Calculated properties

Crystal & Space group & Case & Functional & Result \\
\hline
ZnSc2GeN4 & I-42m & on the lattice of ZnGa2GeN4 & PET-OMat-S (machine-learned potential) & stiffness matrix element C44 34.26 GPa; Poisson's ratio (Hill) 0.424 \\
tetragonal Hf$_{4}$NiAs & P4/mcc, tetragonal & - & SevenNet-0 (machine-learned potential) & stiffness matrix element C44 35.16 GPa; Poisson's ratio (Hill) 0.380; polycrystalline longitudinal elastic wave velocity v$_{l}$ 3.894 km s⁻¹; shear sound speed (polycrystalline) 1.714 km s⁻¹; Debye temperature (elastic) 217.7 K \\
hexagonal Ba$_{5}$Ga$_{5}$Al & P-6m2, hexagonal & - & PET-OMAD-S (machine-learned potential) & stiffness matrix element C44 14.39 GPa; Poisson's ratio (Hill) 0.239; polycrystalline longitudinal elastic wave velocity v$_{l}$ 3.064 km s⁻¹; shear sound speed (polycrystalline) 1.795 km s⁻¹; Debye temperature (elastic) 191.2 K \\
Zr8In4Cd3Ga & I4/mmm & - & PET-OMat-S (machine-learned potential) & stiffness matrix element C44 74.07 GPa; Poisson's ratio (Hill) 0.353; polycrystalline longitudinal elastic wave velocity v$_{l}$ 4.083 km s⁻¹; shear sound speed (polycrystalline) 1.948 km s⁻¹; Debye temperature (elastic) 234.3 K \\
tetragonal Ag$_{2}$ZnGeTe$_{4}$ & I-42m, tetragonal & - & PET-OMAD-S (machine-learned potential) & stiffness matrix element C44 24.15 GPa; Poisson's ratio (Hill) 0.340; polycrystalline longitudinal elastic wave velocity v$_{l}$ 3.417 km s⁻¹; shear sound speed (polycrystalline) 1.683 km s⁻¹; Debye temperature (elastic) 181.2 K \\
Ca2Ni3CuGaSi & P3m1 & - & MACE-MPA-0 (machine-learned potential) & stiffness matrix element C44 22.85 GPa; Poisson's ratio (Hill) 0.269; polycrystalline longitudinal elastic wave velocity v$_{l}$ 4.930 km s⁻¹; shear sound speed (polycrystalline) 2.771 km s⁻¹; Debye temperature (elastic) 350.5 K \\
tetragonal CuNiPt$_{6}$ & I4/mmm, tetragonal & - & EAM (force field) & stiffness matrix element C44 89.27 GPa; Poisson's ratio (Hill) 0.375; polycrystalline longitudinal elastic wave velocity v$_{l}$ 4.116 km s⁻¹; shear sound speed (polycrystalline) 1.843 km s⁻¹; Debye temperature (elastic) 257.4 K \\
tetragonal CoAu$_{5}$ & P4/mmm, tetragonal & - & MACE-MPA-0 (machine-learned potential) & stiffness matrix element C44 32.31 GPa; Poisson's ratio (Hill) 0.413; polycrystalline longitudinal elastic wave velocity v$_{l}$ 3.194 km s⁻¹; shear sound speed (polycrystalline) 1.228 km s⁻¹; Debye temperature (elastic) 161.3 K \\